Simulation summary

Sc2CoAuC in P4/mmm
functional: r2SCAN
shear modulus: 72.3 GPa
Young's modulus: 184 GPa
Poisson ratio: 0.27
density: 7.76 g/cm³
hydrostatic bulk modulus: 132 GPa
universal anisotropy index: 0.71

Fe3Ba4S6F4 in Pnma, No. 62
functional: r2SCAN
mean Bader basin volume (Ba): 24.2 Å³
mean Bader basin volume (Fe): 11.9 Å³
mean Bader basin volume (S): 28.3 Å³
mean Bader basin volume (F): 14.7 Å³

SnRb2I2Br4 in I4/mmm, No. 139
functional: HSE06
calculated band gap: 1.5 eV

RhCoTi4 in P4/mmm, No. 123
functional: r2SCAN
field gradient Vzz (Co): -1.71 ×10²¹ V/m²
field gradient's asymmetry (Co): 0.00
quadrupole coupling size (Co): 17.4 MHz
highest NQR line (Co): 3.73 MHz
field gradient Vzz (Rh): 0.46 ×10²¹ V/m²
field gradient's asymmetry (Rh): 0.00

YBCO (Ba2YCu3O7)
functional: r2SCAN
largest spin moment within a sphere: 0.40 μB

TlCmS2 in R-3m, No. 166
functional: r²SCAN+rVV10 shifted to the HSE06 gap
calculated onset above band gap: 0.75 eV
onset of direct absorption at 10 per μm: 3.25 eV
direct absorption at 589 nm: 0.00 per μm
efficiency of an ideal solar cell 0.5 μm thick by direct absorption: 4.2 %

GdK3At6 in C2, No. 5
functional: r²SCAN+rVV10
other spins edge below the valence band top: 0.07 eV
other spins edge above the conduction band bottom: 0.84 eV

GaScSr2Se5 in Cmc21, No. 36
functional: r²SCAN+rVV10
electron effective mass: 0.36 electron masses

SrBi2O7B2 in P63/m, No. 176
functional: HSE06
calculated band gap: 3.9 eV

CoFe7 in P4/mmm, No. 123
functional: r2SCAN
site moments (Co): 1.93 μB

PdPtF6 in P21/c
functional: r2SCAN
electrons per atom (filled shells, Pd 4d): 8.2
band centre from the valence band top (filled shells, Pd 4d): -1.76 eV
electrons per atom (filled shells, Pt 5d): 7.4
band centre from the valence band top (filled shells, Pt 5d): -3.61 eV
electrons per atom (filled shells, F 2p): 5.5
band centre from the valence band top (filled shells, F 2p): -4.13 eV

ordered CsI0.75Br0.25 in Cmmm, No. 65
functional: r²SCAN+rVV10
energy above hull: 47 meV/atom
cohesive energy: 2.94 eV/atom
density: 3.81 g/cm³
formation energy with spin-orbit coupling: -1.809 eV/atom